Simulation summary

V3Pb (Cmcm, no. 63) was studied in r²SCAN, where its density equals 9.364 g/cm³, its mean distance to the nearest neighbour equals 2.514 Å, its lattice constant a equals 6.015 Å, its lattice constant b equals 9.571 Å, its lattice constant c equals 4.436 Å and its mean distance from the Pb site to its 14 nearest neighbours equals 3.033 Å.